With DFT-r2SCAN, we obtain for Ni on Ta's site in TaN (space group P-62m) (the lowest of the inequivalent sites) a Bader charge on Ni of 0.60 e, a local magnetic moment on Ni of 1.04 Bohr magnetons, an Ω$_{rel}$ of -0.7 Å3, a d$_{min}$(Ni-N) of 2.03 angstrom and a d$_{min}$(Ni-Ta) of 2.55 angstrom.